Computed values

Q: What does a collision-limit estimate on PBE0-D3(BJ) give for the gas-phase reaction Zn(SiH3)Cl → ZnCl + SiH3 (remark: not checked against measurements)?
A: The log10 of an upper bound on the high-pressure rate constant in s⁻¹ (200 °C) is -14.0, the log10 of an upper bound on the high-pressure rate constant in s⁻¹ (300 °C) is -8.5 and the log10 of an upper bound on the high-pressure rate constant in s⁻¹ (400 °C) is -4.6.

Task: estimate the HISS result for chlorine interstitial in melt-quenched amorphous InGaZnO4 (270 K/ps) (vs. ½Cl2, Fermi level set to the CB edge, relaxed site structure for q = -1: twofold-coordinated chloride, r(Cl–Zn) = 2.34 Å and r(Cl–In) = 2.53 Å) (remark: a learned potential made the glass; not checked against measurements; one site in one model).
Answer: formation energy (charge -1) -1.79 eV